{"formula": "free-standing (101)-oriented film of polar orthorhombic HfO₂ (Pmn21, 5 cation layers thick)", "case": "indexed on a 3.4 × 5.1 × 3.8 Å cell, bare, faces named by its polarization as cut", "xc": "r2SCAN+rVV10", "remark": "not checked against measurements; the film left that phase as it relaxed, and what it became depends on the search", "layer-resolved ECoN, cation layer 1 from the positive (P+) polar surface": 4.8, "layer-resolved ECoN, cation layer 2 from the positive (P+) polar surface": 6.1, "layer-resolved ECoN, cation layer 3 from the positive (P+) polar surface": 6.2, "layer-resolved ECoN, cation layer 4 from the positive (P+) polar surface": 5.8, "layer-resolved ECoN, cation layer 5 from the positive (P+) polar surface": 4.8}
{"formula": "isolated slab with 8 metal-atom layers built from bulk P42/nmc Hf₀.₅Zr₀.₅O₂ in the (110) orientation", "case": "indexed on a 3.6 × 3.6 × 5.2 Å cell, Hf and Zr in alternate planes, with 2 H2O taken up on each face per 26 Å² cell", "xc": "r2SCAN+rVV10", "remark": "not checked against measurements; it may have no barrier to the lower form; only metastable", "effective coordination number in cation layer 1 from the surface, averaged over both faces": 7.6, "effective coordination number in cation layer 2 from the surface, averaged over both faces": 6.3, "effective coordination number in cation layer 3 from the surface, averaged over both faces": 6.9, "effective coordination number in cation layer 4 from the surface, averaged over both faces": 6.7}
{"formula": "free-standing (100) slab of monoclinic (P21/c) ZrO₂ with 6 cation layers", "case": "with 1 × (3 O replaced by 2 N) on each face per 28 Å² cell", "xc": "r2SCAN+rVV10", "remark": "not checked against measurements", "effective coordination number in cation layer 1 from the surface, averaged over both faces": 4.6, "effective coordination number in cation layer 2 from the surface, averaged over both faces": 6.6, "effective coordination number in cation layer 3 from the surface, averaged over both faces": 6.7}